{"compound": "1.85 at.% Ge-substituted Si (Fd-3m, impurity density 9.2×10²⁰ cm⁻³)", "system": "periodic array of neutral dopants, at the undoped r2SCAN lattice, no spin-orbit coupling", "method": "DFT (r2SCAN)", "remark": "not checked against measurements", "zone-folding-corrected conduction-band group velocity relative to the undoped band's, at the Fermi level that one electron per dopant would give": 1, "spectral weight of the unfolded conduction band at the level corresponding to one electron per dopant [%]": 100, "Ge character of the CB (at E_F for 1 e⁻ per dopant) [%]": 2.0, "CB weight on replaced host atom (undoped, at E_F for n = N_dopant) [%]": 1.9}
{"compound": "indium zinc oxide (amorphous, 1 In per 5 Zn)", "system": "O atom (neighbours Zn at 1.99 Å (which has 4 O), Zn at 2.03 Å (4 O), Zn at 2.06 Å (3 O), Zn at 2.15 Å (4 O), Zn at 2.41 Å (4 O); 3.36 Å from the defect) at an O vacancy holding one H (charge +1; as H on metal; the missing O was bonded to 4 Zn; nearest metals Zn at 2.0 Å, Zn at 2.1 Å, Zn at 2.2 Å, Zn at 2.6 Å and Zn at 3.6 Å)", "method": "LAK ΔSCF on r²SCAN geometries", "remark": "not checked against measurements; a learned potential made the glass; includes a lasting rearrangement of the glass; without the cell's charged background, about 0.2 eV higher per unit of positive charge", "O 1s core-level binding energy shift relative to the O average in the defect-free film [eV]": 0.15}
{"compound": "a bilayer of α-In2Se3-type Ga2Se3 (fourfold side down) on α-In2Se3-type Ga2Se3 (fourfold side up) sliding from AcBbA BaAcB to AcBbA CbBaC stacking", "system": "sites lettered from the bottom, anions in capitals", "method": "optB86b-vdW", "remark": "not checked against measurements; sensitive to the choice of valence shells", "interlayer binding energy (in AcBbA CbBaC stacking) [meV/Å²]": 19.23, "peak interlayer shear stress (out of AcBbA CbBaC stacking) [MPa]": 340}
{"compound": "α-cristobalite SiO2(101) slab with single (Q3) silanols at a coverage of 4.9 nm⁻²", "system": "C atom (in C6H19GaN3; bonded to 3 H and N; C-N 1.44 Å; one of 4 alike) of reacted Ga(NMe2)3 (turned into C6H19GaN3 (with H from the slab, on O)), coverage 0.61 per nm²", "method": "r²SCAN ΔSCF on r²SCAN+rVV10 geometries", "remark": "not checked against measurements; other products may be lower", "core-level C 1s binding-energy shift (relative to C bonded to 3 H and N in gaseous Ga(NMe2)3) [eV]": 0.30, "initial-state part of the C 1s shift (relative to C bonded to 3 H and N in gaseous Ga(NMe2)3) [eV]": 0.80, "final-state (screening) part of the C 1s shift (relative to C bonded to 3 H and N in gaseous Ga(NMe2)3) [eV]": -0.50}
{"compound": "PF3 on Si-terminated NiSi2(111)", "method": "rev-vdW-DF2", "remark": "this method missed its lab check", "E_ad (negative = bound) [eV]": -0.30, "formation energy referenced to gas-phase HF, PH3 and H2 [eV]": -1.71}
{"compound": "gaseous HfMeCl3", "system": "name: trichloro(methyl)hafnium", "method": "ωB97M-V//ωB97X-D3(BJ)", "weight of Hf-centered 5d orbitals in the relaxed anion's excess-electron orbital [%]": 64, "weight of Hf-centered 6s orbitals in the relaxed anion's excess-electron orbital [%]": 19, "weight of Cl-centered 3p orbitals in the relaxed anion's excess-electron orbital [%]": 7, "residual weight of the relaxed anion's extra-electron orbital after projecting out the occupied free-atom shells [%]": 9, "RMS orbital radius of the additional electron in the relaxed negative ion [Å]": 1.8}
{"compound": "an isolated pair of neutral Ba and Lu atoms", "system": "lowest electronic state found, relative to the separate atoms", "method": "scalar-relativistic LDA", "remark": "not checked against measurements", "two-body interaction energy at 0.4 Å separation [eV]": 8421.9, "two-body interaction energy at 0.45 Å separation [eV]": 5793.0, "two-body interaction energy at 0.5 Å separation [eV]": 4119.0, "two-body interaction energy at 0.6 Å separation [eV]": 2234.9, "two-body interaction energy at 0.7 Å separation [eV]": 1266.6, "two-body interaction energy at 0.8 Å separation [eV]": 746.8}
{"compound": "C2H5⁺ + CH3 + 2e⁻ channel in electron ionization of gas-phase C3H8", "system": "parent molecule: propane", "method": "ωB97M-V//ωB97X-D3(BJ)", "0 K thermochemical threshold energy [eV]": 11.76}
{"compound": "ZnCl(H2O)5+ = ZnCl(OH)(H2O)2 + 2 H2O + H+ (aqueous)", "method": "r²SCAN-D4/SMD//B3LYP-D4 with no outer waters and a literature proton hydration energy", "remark": "the same calculation in ωB97M-V/SMD missed its lab check; the method's mean absolute error on like measurements is 4.0 log units", "ionisation constant pKa at 25 °C": 7.1}
{"compound": "bare TiN(100)", "system": "reaction TiCl4 → TiCl3* + Cl* at a full inhibitor layer of bis(dimethylamino)dimethylsilane (bound by SiMe2(NMe2)2 → SiC4H12N* + C2H6N*; 1.1 per nm²), 1.78 nm² cell, gas at 10 Pa", "method": "transition-state theory on rev-vdW-DF2//r²SCAN+rVV10", "remark": "not checked against measurements; the product can fall back, so it assumes a further step that takes 1 s; with estimated vibrations", "log10(r_net / s⁻¹) per site at 150 °C, competing reactions neglected": 2.0, "log10(r_net / s⁻¹) per site at 250 °C, competing reactions neglected": 1.7, "log10(r_net / s⁻¹) per site at 350 °C, competing reactions neglected": 1.6}
{"compound": "clean Cu(111) surface after uptake of 13.7 O atoms/nm²", "system": "removal of one surface atom as Cu(g), 0.66 nm² cell", "method": "r²SCAN+rVV10", "remark": "not checked against measurements; a rebuilt layer, which a real surface needn't reach; an upper bound", "removal energy at the easiest site found, with any ligands taken from the surface [eV]": 4.38}
{"compound": "wurtzite Ga0.75Sc0.25N doped with 12.5% In on the cation sites", "system": "stress-free, one quasi-random Ga30Sc12In6N48 cell", "method": "DFT-PBEsol", "remark": "not checked against measurements", "k_t² [%]": 7.0}